DFT results

At the r2SCAN+rVV10 level, the Ta(111)/wz-Al$_{0.86}$Sc$_{0.14}$N(0001)/Ta(111) heterostructure under short-circuit conditions (8 cation planes thick, ordered alloy with zigzag chains of the rarer cation, bcc Ta strained to fit the film, abrupt single-domain model, at the interface that the polarization points away from) (remark: not checked against measurements; an electrode reconstructed) shows an areal density of N(film)–Ta(electrode) contacts of 9.9 per nm², a minimum d(N–Ta) across the interface (film N, electrode Ta) of 2.02 Å, an average length of interfacial contacts between N atoms of the film and Ta atoms of the electrode of 2.08 Å, an areal density of Al(film)–Ta(electrode) contacts of 19.7 per nm², a minimum d(Al–Ta) across the interface (film Al, electrode Ta) of 2.92 Å and an average length of interfacial contacts between Al atoms of the film and Ta atoms of the electrode of 3.16 Å.